PET-OMat-S+D3(BJ) (machine-learned potential) run on YHBrI (space group R3m, #160) finished: formation energy = -1.6 eV per atom
r2SCAN+rVV10 run on CaCoSb2 (calcium cobalt antimonide) (space group P4/nmm, #129), (101) surface plane, 7.8 Å thick film (remark: doubtful: it includes the strain energy of another functional's geometry) finished: surface energy = 0.7 J/m²